{"compound": "PdNiK4S4", "space_group": "C2/m", "system": "-1.2% biaxial strain in the (001) plane", "method": "HSE06", "first-shell Pd bond distance (max.) [Å]": 2.367, "out-of-plane strain normal to (001) [%]": 0.853}
{"compound": "In5AgAuPd5", "space_group": "Cm", "system": "-1% biaxial strain in the (100) plane", "method": "r²SCAN", "first-shell Pd bond distance (max.) [Å]": 2.848, "out-of-plane strain normal to (100) [%]": 0.827}
{"compound": "TaPd3TeSe7", "space_group": "Pm", "method": "r2SCAN+D3(BJ)", "remark": "doubtful", "first-shell Pd bond distance (max.) [Å]": 3.125}
{"compound": "Ni2PdFe2Mn", "space_group": "Pmmm", "system": "at 1.5 GPa", "method": "PBEsol", "first-shell Pd bond distance (max.) [Å]": 2.594, "relative volume variation [%]": -0.811}
{"compound": "AgPd5", "space_group": "C2/m", "system": "-1% biaxial strain in the (001) plane", "method": "r²SCAN", "first-shell Pd bond distance (max.) [Å]": 2.807, "out-of-plane strain normal to (001) [%]": 0.922}
{"compound": "RePd5", "space_group": "Cmmm", "system": "+1.2% biaxial strain in the (001) plane", "method": "r²SCAN", "first-shell Pd bond distance (max.) [Å]": 2.920, "out-of-plane strain normal to (001) [%]": -1.361}
{"compound": "BiPd5", "space_group": "Cmme", "method": "r²SCAN", "first-shell Pd bond distance (max.) [Å]": 3.039}
{"compound": "Tl2PdF3Br", "space_group": "Amm2", "method": "HSE06", "first-shell Pd bond distance (max.) [Å]": 2.014}
{"compound": "VPdAu", "space_group": "Pmmm", "system": "+1% uniaxial strain along [001]", "method": "r²SCAN", "first-shell Pd bond distance (max.) [Å]": 2.873, "mean transverse normal strain [%]": -0.325}
{"compound": "GaIn3PdSr", "space_group": "Cm", "system": "-1.5% uniaxial strain along [010]", "method": "r²SCAN", "first-shell Pd bond distance (max.) [Å]": 2.815}
{"compound": "Sn3Pd", "space_group": "Pmmn", "system": "+1% biaxial strain in the (001) plane", "method": "r²SCAN", "first-shell Pd bond distance (max.) [Å]": 2.807, "out-of-plane strain normal to (001) [%]": -1.158}
{"compound": "PdPtSe2O6", "space_group": "P-1", "system": "-1% uniaxial strain along [001]", "method": "r2SCAN+rVV10", "first-shell Pd bond distance (max.) [Å]": 2.024}
{"compound": "NiPdGe2", "space_group": "P21/m", "system": "at 12 GPa", "method": "r²SCAN", "first-shell Pd bond distance (max.) [Å]": 2.847, "relative volume variation [%]": -6.796}
{"compound": "Pd6Fe2V", "space_group": "Fmmm", "method": "PBEsol", "remark": "doubtful", "first-shell Pd bond distance (max.) [Å]": 2.819}
{"compound": "FePd6Ni2", "space_group": "Fmmm", "method": "PBEsol", "first-shell Pd bond distance (max.) [Å]": 2.791}
{"compound": "InPd4Ni", "space_group": "Cmmm", "system": "at 1.5 GPa", "method": "r²SCAN", "first-shell Pd bond distance (max.) [Å]": 2.824, "relative volume variation [%]": -0.888}